Computed values

compound	space group	theory	volume [Å³ per atom]
LiAgTe	F-43m, cubic	r2SCAN+rVV10	23.5
MnGa4As4Se	R3m	HSE	23.5